Simulation summary

According to LDA, polar Pca2₁ Hf0.75Zr0.25O2 containing Gd on 12.5% of cation sites together with compensating O-site vacancies on 3.12% of O sites (no applied stress, random alloy modelled by one Hf21Zr7Gd4O62 SQS, single-domain, axis convention: 1 the longest axis, 3 parallel to P on the fluorite-referenced branch) (remark: not checked against measurements) has a C44 of 74 GPa, a C55 of 69 GPa and a C66 of 101 GPa.
At the LDA level, polar orthorhombic (Pca21) Hf0.5Zr0.5O2 with Ho on 12.5% of the cation sites and compensating vacancies on 3.12% of the O sites (stress-free, one quasi-random Hf14Zr14Ho4O62 cell, single domain, axis 1 the long one and 3 along the polarization as counted from fluorite) (remark: not checked against measurements) shows a C44 of 69 GPa, a C55 of 68 GPa and a C66 of 97 GPa.